The ligand transfer F* + BCl3 → Cl* + BFCl2, which hands Cl to a top La atom (originally bonded to 9 F; already with 2 Cl in place of as many F) on (0001)-oriented LaF3 surface (1.33 nm² slab cell) was studied in RPBE//r2SCAN+rVV10 (remark: not checked against measurements), where its E(most strongly bound state found) − E(separated reactants) equals -0.50 eV.
wurtzite GaN with 16.7% Be and 16.7% Hf on the cation sublattice (0 GPa, Ga32Be8Hf8N48 quasirandom supercell, single configuration) was studied in HSE06 hybrid DFT (remark: this method missed its lab check), where its theoretical bandgap (counting any defect levels) equals 3.28 eV.
Within PBEsol on HSE06 geometries, a defect pair of indium incorporated on the gallium sublattice and sulfur incorporated on the oxygen sublattice (InGa–SO) in monoclinic Ga2O3 (charge +1, spin 1/2, on the O site with 3 Ga at a mean 1.91 Å and the Ga site with 6 O at a mean 2.00 Å, about C1 symmetry, nucleus: In with 5 O at 2.06 to 2.18 Å and 1 S at 2.53 Å, part of the defect, 2.53 Å from the atom with the most spin) (remark: this charge is never the stable one; the isotropic part lacks core polarization) is found to have a Fermi contact hyperfine parameter a of ¹¹⁵In of 85.5 MHz and an axial hyperfine parameter b for indium-115 (with A∥ = a + 2b) of 20.9 MHz.
Within PBEsol (partly with r2SCAN force constants) + T-matrix and Boltzmann transport, phosphorus incorporated on the oxygen sublattice (PO) in GaInZnO4 (#160) (ordered model, (3 Ga + 1 Zn)-coordinated O site, charge +1, P relaxed off the site, no free-carrier scattering, 1e20 defects/cm³, 300 K, relaxation-time approximation) (remark: the same calculation in r2SCAN missed its lab check on dopants that give free carriers; the defect's scattering is probably a little low; the real, disordered material conducts heat much less well) is found to have a cutoff phonon mean free path for 50% accumulation of κ_lat of 230 nm.
CHC(C)CH(O)CC(ads) on Ir(100) was studied in rev-vdW-DF2, where its q_Bader(ads) equals -1.38 e, its ΔΦ (after minus before adsorption) at one adsorbate per 1.19 nm² equals -0.52 eV and its ω_max of the adsorbate (harmonic) equals 3044 cm-1.
Within rev-vdW-DF2, the reaction Al(CH3CH(CH2)CH3)(dmap)* → Al(dmap)* + CH3CH(CH2)CH3* on Al/Cu-terminated η2-CuAl(001) (axes b < c < a) (dmap: 1-dimethylamino-2-propoxide) (remark: this method puts whole depositions too far uphill) is found to have a ΔE_r (each adsorbed species calculated separately) of -0.09 eV.
Within r2SCAN on HSE06 geometries, S on O's site next to Y on Hf's site in monoclinic HfO2 (P21/c) (charge 0, spin 1/2, on the O site with 3 Hf at a mean 2.08 Å, about C1 symmetry, nucleus: O with 3 Hf at 2.08 to 2.15 Å, 2.56 Å from the atom with the most spin) (remark: this charge is never the stable one; in a test radical the isotropic part was over 25% off the all-electron value) is found to have an isotropic hyperfine parameter a for ¹⁷O of -9.41 MHz and a ¹⁷O dipolar hyperfine coupling T (A∥ = a_iso + 2T) of -6.32 MHz.
Within RPBE, Pd5/Pt(111) (most stable cluster geometry obtained, surface reaction not included) (remark: the same calculation in r2SCAN+rVV10 missed its lab check; this method wrongly makes the bulk metal magnetic) is found to have a formation energy per atom relative to the bulk metal of 0.28 eV.
The etch step *AlF2 + HCl(g) → *AlF2-Cl + H (on 1 O) (HCl splitting its H-Cl bond) on alpha-Al2O3(0001) bearing 5.1 terminal F/nm² and 5.1 bridging F/nm² after fluorination (A_cell = 1.37 nm²) was studied in HSE06-D3(BJ)//r2SCAN+rVV10 (remark: not checked against measurements), where its ΔE‡ relative to the adsorbed reactants equals 0.73 eV, its saddle-point energy relative to the separated-reactant asymptote equals 0.34 eV, its ΔE‡_rev equals 0.68 eV and its overall reaction barrier, taken as the greatest climb from any state to one after it equals 0.73 eV.
A freestanding 2.97-nm-thick (110)-oriented thin film of Al2Au (#225) (14-layer slab at 300 K, current in the [001] direction) was studied in PBEsol on rescaled r2SCAN geometries (remark: not checked against measurements), where its ballistic conductance per width G/W at -0.2 eV relative to the Fermi level equals 24.2 G₀/nm, its ballistic conductance per width G/W at -0.1 eV relative to the Fermi level equals 24.3 G₀/nm, its ballistic conductance per width G/W at +0.1 eV relative to the Fermi level equals 22.6 G₀/nm and its ballistic conductance per width G/W at +0.2 eV relative to the Fermi level equals 21.6 G₀/nm.
wurtzite AlN with 4.17% Be and 4.17% Ti on the cation sublattice (0 GPa, Al44Be2Ti2N48 quasirandom supercell, single configuration) was studied in DFT (PBEsol), where its static k value perpendicular to the c-axis at fixed strain equals 8.78 and its c-axis static dielectric constant, strain-clamped equals 10.68.
A defect pair of carbon incorporated on the oxygen sublattice and titanium incorporated on the zirconium sublattice (CO–TiZr) in monoclinic ZrO2 (#14) (charge -1, spin 1/2, on the O site with 4 Zr at a mean 2.21 Å, about C1 symmetry, nucleus: Zr with 6 O at 2.04 to 2.32 Å and 1 C at 2.26 Å, 2.26 Å from the atom with the most spin) was studied in r2SCAN on HSE06 geometries (remark: hardly checked against measurements for such a metal; this charge is never the stable one; the isotropic part is numerically unsure by about 3 MHz; the isotropic part lacks core polarization; in a test radical the isotropic part was over 25% off the all-electron value), where its isotropic ⁹¹Zr HFCC equals -21.1 MHz.
Silicon as a solute on the (111) face of Rh (#225) (vicinal (332) face without reconstruction, 12.3 Å terraces separated by close-packed B ledges (triangular microfacets), one ledge-attached Si adatom per 8.0 Å of ledge) was studied in DFT (PBEsol) (remark: converged only to about 0.04 eV), where its WF shift vs. the pristine surface equals 0.14 eV.
Within r2SCAN+rVV10, the etch step (*O)2SiF2 + Cl2(g) → (*O)SiClF2 + *OCl (Cl2 breaking the Si-O back bond; once the site has reacted with 1 HF) on OH-functionalized amorphous SiO2 at 4.1 OH/nm² (fourfold-coordinated Si, initially 1.57/1.58 Å from its F neighbors and 1.60/1.61 Å from its O neighbors, 1.60 Å bond dissociates, 1.45 nm² simulation cell) (remark: one patch of a glass that a learned potential made; one site of one small amorphous model; the surface is metastable, as it has a lower form) is found to have a theoretical energy gap E_g of the thin slab with its surface states prior to the reaction of 6.33 eV and a theoretical post-reaction thin-slab bandgap (products adsorbed, surface states included) of 4.11 eV.
Within optB86b-vdW on r2SCAN geometries, beryllium incorporated on the nitrogen sublattice (BeN) in TaN (#189) (remark: not checked against measurements; may not be converged with the cell's size) is found to have a dissolution energy of Be with bulk Be and N2 as reference states of 5.17 eV.
an Co atom inserted into amorphous Y2Si2O7 (charge +1, Fermi level at the gap centre, ⟨lowest-energy site⟩ averaged over the simulation cells) was studied in HSE06 on r2SCAN geometries (remark: not checked against measurements; a learned potential made the glass), where its solution energy relative to an isolated Co atom equals -2.57 eV.
Within r2SCAN+rVV10 + harmonic transition-state theory on rescaled r2SCAN geometries and vibrations, N migration by the interstitial mechanism in Mo2C (Pbcn) (at rest N takes a site of C and pushes that atom out, in the fastest direction, along [001], under 1 bar of N2, as if the solution stayed dilute and no compound formed) (remark: not checked against measurements; the lowest interstitial has a host atom off its site, which may take a high barrier to reach; in the undisturbed crystal it would dissolve less, bind to vacancies more strongly and perhaps move faster; one saddle of the network is mostly a move of host atoms, with an assumed prefactor; reaching this path from the most stable site may cost more) is found to have a log10 P (permeability in atoms/m/s, T = 100 °C) of -9.7, a log10 P (permeability in atoms/m/s, T = 400 °C) of 2.6 and a log10 P (permeability in atoms/m/s, T = 800 °C) of 8.4.
Within optB88-vdW//rev-vdW-DF2, the reaction Hf(N(CH3)2)3(NH2)* → Hf(HN(CH3)2)(N(CH3)2)2(NH)* on Hf/N-terminated HfN(100) (remark: the same calculation in rev-vdW-DF2 missed its lab check) is found to have a transition-state energy relative to the adsorbed reactant of 1.53 eV.
polar orthorhombic Hf0.5Zr0.5O2 (space group 29) with a cation-site Ce fraction of 12.5% ((001) film with ε_xx = ε_yy = -2% in the film plane, one Hf14Zr14Ce4O64 SQS supercell, all polar units switched together via the tetragonal phase) was studied in r2SCAN meta-GGA (remark: not checked against measurements), where its polarization reversal barrier equals 41.1 meV per formula unit, its ΔE(reversed − initial), same dopant site occupancy equals 4.7 meV per formula unit and its P_s along c (ΔP/2) equals 52.2 μC/cm2.
A defect pair of nitrogen incorporated on the oxygen sublattice and an yttrium monovacancy (NO–VY) in bixbyite Y2O3 (charge -3, spin 1/2, on the Y site with 6 O at a mean 2.28 Å, about C1 symmetry, nucleus: O with 3 Y at 2.13 to 2.23 Å, 3.25 Å from the atom with the most spin) was studied in DD-PBE0 on HSE06 geometries, where its isotropic hyperfine parameter a for ¹⁷O equals -2.57 MHz, its ¹⁷O dipolar hyperfine coupling T (A∥ = a_iso + 2T) equals -1.98 MHz, its ¹⁷O nuclear quadrupole coupling e²Qq/h equals -1.18 MHz and its spin density integrated over the atom's Voronoi cell equals 0.012 electrons.
Within HSE06 hybrid DFT, Fe on Zn's site in Zn4SeS3 (P-43m) (an ordered alloy) (remark: this method missed its lab check on levels) is found to have a PL FWHM (300 K, electron capture, initial charge +1) of 0.33 eV.
Zn substituting for W in amorphous WSi2 (mean value over the sites sampled) was studied in PBEsol on r2SCAN geometries (remark: not checked against measurements; a learned potential made the glass; some hops differ from the host atom's; only 2 sites gave a value; sites were chosen for an easy hop of the host's atom), where its solute–vacancy binding energy for an adjacent W vacancy (positive = attraction) equals 0.09 eV and its difference in vacancy-mediated diffusion activation energy from W self-diffusion, taken as barrier difference less vacancy binding energy equals -1.46 eV.
Within r2SCAN meta-GGA, an O atom (bonded to 2 In and 2 Zn at 1.99 to 2.27 Å) (the higher in coupling of 2 such) in amorphous oxide with a metal composition of In:Ga:Zn = 5:1:3 (pristine, quenched model 5) (remark: such values missed their lab check; a learned potential made the glass) is found to have a C_Q (e²qQ/h) of ¹⁷O of 1.81 MHz and a η (EFG) of 0.80.
the aqueous cleavage of the Si-N bond of Si(OPO(OH)2)(OH)2-NHSiH3 (a cluster model of nitride in phosphoric acid) by water (helped by NH3) (3 additional explicit water molecules, 1 M etchant, associative mechanism) was studied in PBE0-D3(BJ)/SMD//B3LYP-D4 (remark: this method missed its lab check; the change with temperature is unreliable; ωB97M-V's Si-N barriers are far below those from measured etch rates), where its lg(k/s⁻¹) per bond from Eyring theory at 80 °C and c(etchant) = 1 mol/L equals 4.3.